crystal; space group; functional; result
SmCoH6; R-3m; r2SCAN; "Bader volume averaged over Sm sites 16.5 Å³; Bader volume averaged over Co sites 10.6 Å³; Bader volume averaged over H sites 5.8 Å³"
hexagonal LaMgGa4; P6/mmm, no. 191; r2SCAN; "Bader volume averaged over La sites 24.1 Å³; Bader volume averaged over Mg sites 6.6 Å³; Bader volume averaged over Ga sites 22.9 Å³"